First-principles data

- hieratite (F6K2Si): r2SCAN+rVV10 magnetic moment 0.0 μB per atom